First-principles data

According to RPBE, diffusion of the pair of substitutional Mg and a vacancy on Si sites along the (011) twin boundary in MnP-type NiSi (remark: not checked against measurements) has a migration energy barrier in the [100] direction of 1.42 eV, a migration energy barrier in the [011̄] direction of 1.42 eV, a lowest-direction migration energy relative to bulk of 0.19 eV and a migration barrier in the easiest direction minus the bulk's, plus the segregation energy of -0.16 eV.